We ran r²SCAN on the indium hafnium nitride InHf$_{3}$N$_{2}$ in P6$_{3}$/mmc and found that its heat of formation is -1.37 eV/atom.